First-principles data

## conversion of adsorbed MoO2(CH3)F and adsorbed hydrogen into adsorbed MoO2F and adsorbed CH4 on Mo(110)
rev-vdW-DF2 results
remark: the saddle is only one stage's, and another may be higher; DFT didn't follow the whole path
Mo-C separation at the saddle point for the dissociating bond: 2.24 Å
length of the forming C-H bond in the transition state: 1.52 Å
imaginary frequency of the transition state (magnitude, rigid slab): 874 1/cm
q_Bader(ads) at the TS: -1.90 e
ZPE correction to the forward barrier: 0.01 eV